DFT results

With LDA+SOC, we obtain for Ti3TaNb2GeSi2 [Amm2] (remark: doubtful: it includes the strain energy of another functional's geometry) an excess enthalpy over a mechanical mixture of P-62m Ti3Nb3GeSi2 and P-62m Ti3Ta3GeSi2 of 0.195 meV/atom.